DFT results

crystal & symmetry & system & theory & result \\
\hline
Ba3ScNb2O9 & P-3m1 & La substituting for Ba (site 2 of 2), 1 in 6 & PET-OMat-S (machine-learned potential) & substitution energy E$_{sub}$ 0.02 eV \\
CaAg4P2 & Cmmm & Si substituting for P, 25% Si & DFT-LDA & electronic density of states near the Fermi level (within about 0.4 eV) 0.234 states/eV per atom \\